amorphous GaZnO_x (Ga/Zn = 1/5), Zn atom (bonded to 4 O at 1.93 to 2.14 Å), no defects, quench #5; HSE06 on r²SCAN geometries (remark: such values missed their lab check; a learned potential made the glass); ⁶⁷Zn quadrupole coupling constant (C_Q) 22.0 MHz
amorphous InZnO_x (In/Zn = 1/5), Zn atom (bonded to 5 O; 3.96 Å from the defect) at an O vacancy (charge 0; the missing O was bonded to 4 Zn; nearest metals Zn at 1.7 Å, Zn at 1.7 Å, Zn at 1.8 Å, Zn at 2.4 Å and Zn at 3.2 Å); HSE06 on r²SCAN geometries (remark: such values missed their lab check; a learned potential made the glass; the sign means little, as η is near 1); ⁶⁷Zn quadrupole coupling constant (C_Q) 21.8 MHz
amorphous Ga-Zn oxide (Ga:Zn = 1:2), Zn atom (bonded to 3 O; to 4 O without the defect; 2.59 Å from the defect) at an O vacancy holding one H (charge +1; as H on metal; the missing O was bonded to 1 Ga and 3 Zn; nearest metals Ga at 1.7 Å, Zn at 2.2 Å, Zn at 2.3 Å, Zn at 2.6 Å and Zn at 3.4 Å); LAK on r²SCAN geometries (remark: such values missed their lab check; a learned potential made the glass); ⁶⁷Zn quadrupole coupling constant (C_Q) 49.9 MHz
amorphous InZnO_x (In/Zn = 1/3), Zn atom (bonded to 3 O and 1 H; to 4 O without the defect; 1.75 Å from the defect) at an O vacancy with one H 3.2 Å away (charge -1; as H on metal; the missing O was bonded to 4 Zn; the metals nearest to the vacant site are Zn at 1.5 Å, Zn at 1.6 Å, Zn at 2.0 Å, Zn at 2.7 Å and Zn at 3.2 Å); LAK on r²SCAN geometries (remark: such values missed their lab check; a learned potential made the glass; it may ionize in a larger cell; metals trap two of the electrons, and in HSE06 such forms are almost never as stable as charge +1); ⁶⁷Zn quadrupole coupling constant (C_Q) 22.7 MHz